We ran WC on the (001) surface plane of AgCa (#63) (7.0 Å film) and found that its average DOS within approximately ±0.2 eV of the Fermi level is 0.556 states/eV per atom.
When a (100)-oriented film of Ag<sub>3</sub>Pd (about 10 Å thick, with Ni for the outermost Pd) is calculated with DFT-PBE (remark: doubtful), the average DOS within approximately ±0.2 eV of the Fermi level is 0.460 states/eV per atom.
We ran DFT-PBEsol on the (0001) surface of Al3Ni2 (R-3m) (9.9 Å film) and found that its average DOS within approximately ±0.2 eV of the Fermi level is 0.464 states/eV per atom.
When the (010) surface plane of Hf<sub>3</sub>CN<sub>2</sub> (#71) (4.6 Å film) is calculated with DFT-PBE, the average DOS within approximately ±0.2 eV of the Fermi level is 0.398 states/eV per atom.
When a (100)-oriented film of WTa (about 10 Å thick, with Mo for the outermost Ta) is calculated with DFT-PBEsol (remark: doubtful), the average DOS within approximately ±0.2 eV of the Fermi level is 1.496 states/eV per atom.
We ran DFT-PBE on the (010) surface plane of Al<sub>6</sub>NbHf (#12) (3.9 Å film) and found that its average DOS within approximately ±0.2 eV of the Fermi level is 0.719 states/eV per atom.
When the (0001) surface plane of hcp nickel (11.9 Å film) is calculated with DFT-PBE, the average DOS within approximately ±0.2 eV of the Fermi level is 1.890 states/eV per atom, the spin polarisation of the electronic states near the Fermi level is -82.30 % and the highest spin moment of any atom is 0.721 Bohr magnetons.
When the (010) surface of CoNiB2 (Amm2) (8.8 Å film) is calculated with DFT (LDA), the average DOS within approximately ±0.2 eV of the Fermi level is 0.538 states/eV per atom.
We ran DFT-PBEsol on the (110) surface plane of ordered Hf<sub>0.8</sub>Ti<sub>0.2</sub>N (#139) (6.7 Å film) and found that its average DOS within approximately ±0.2 eV of the Fermi level is 0.363 states/eV per atom.
We ran DFT-PBE on the (110) surface plane of SnCoSc (#69) (6.8 Å film) and found that its average DOS within approximately ±0.2 eV of the Fermi level is 0.862 states/eV per atom.
We ran DFT-PBEsol on a (10-10)-oriented film of TiAgGe (about 12 Å thick (on the ordered crystal's own axes), with Zn for the outermost Ag) and found that its average DOS within approximately ±0.2 eV of the Fermi level is 0.703 states/eV per atom, its spin polarisation of the electronic states near the Fermi level is -4.90 % and its highest spin moment of any atom is 0.437 Bohr magnetons.
When the (0001) surface plane of Ni<sub>3</sub>Hf (#194) (10.7 Å film) is calculated with DFT (r2SCAN) (remark: doubtful), the average DOS within approximately ±0.2 eV of the Fermi level is 0.471 states/eV per atom.
We ran DFT-PBEsol on the (010) surface plane of Pd<sub>3</sub>P (#62) (11.1 Å film) and found that its average DOS within approximately ±0.2 eV of the Fermi level is 0.356 states/eV per atom.
When the (100) surface plane of Ru<sub>2</sub>YSi<sub>2</sub> (#139) (4.1 Å film) is calculated with DFT (r2SCAN), the average DOS within approximately ±0.2 eV of the Fermi level is 0.921 states/eV per atom.
We ran DFT-PBEsol on the (111) surface plane of L12 FePd<sub>3</sub> (4.4 Å film) and found that its average DOS within approximately ±0.2 eV of the Fermi level is 1.017 states/eV per atom, its spin polarisation of the electronic states near the Fermi level is -54.97 % and its highest spin moment of any atom is 3.233 Bohr magnetons.
We ran DFT-PBEsol on the (110) surface of NaScHgCd (P4mm) (7.4 Å film) and found that its average DOS within approximately ±0.2 eV of the Fermi level is 0.995 states/eV per atom.